Simulation summary

We ran r2SCAN meta-GGA on the (010) face of barium bromate (space group Fdd2) and found that its E_surf is 0.25 J/m². We ran DFT (PBEsol) on the (01-12) surface of Ti3NbAl2 (space group P-3m1) and found that its E_surf is 2.27 J/m². We ran r2SCAN meta-GGA on the (101) face of Bi₂O₅S (space group P1) (remark: may be polar) and found that its E_surf is 0.57 J/m². We ran r2SCAN meta-GGA on the (210) face of rutile cobalt(II) fluoride (remark: may be polar) and found that its E_surf is 0.81 J/m². When the (023) face of Ti₄BN₂ (space group Cmcm) is calculated with r2SCAN meta-GGA, the E_surf is 2.40 J/m². When the (102) face of FeMnCaGe₂ (space group P4/nmm) is calculated with r2SCAN meta-GGA, the E_surf is 1.14 J/m². When the (310) face of Fe₅Mn₃ (space group Cmmm) is calculated with r2SCAN meta-GGA, the E_surf is 2.25 J/m². We ran r2SCAN meta-GGA on the (131) face of Ti₅MgN₆ (space group C2/m) and found that its E_surf is 1.45 J/m². We ran r2SCAN meta-GGA on the (110) face of Co₈Mn (space group I4/mmm) and found that its E_surf is 2.33 J/m². We ran r2SCAN meta-GGA on the (011) face of MnHf₃N (space group Cmcm) and found that its E_surf is 2.02 J/m². When the (101̄4) face of chromium dinitride (space group P6₃/mmc) (without spin polarization) is calculated with r2SCAN meta-GGA, the E_surf is 2.81 J/m². We ran r²SCAN+rVV10 on the (110) face of BeLi₂I₄ (space group I4̄2m) and found that its E_surf is 0.23 J/m².